Simulation summary

Within LDA, Li4ZrTiO6 (C2) (remark: doubtful: it includes the strain energy of another functional's geometry) is found to have an energy of mixing from Li2ZrO3 and Li2TiO3 in the C2/c structure of 4.400 meV/atom.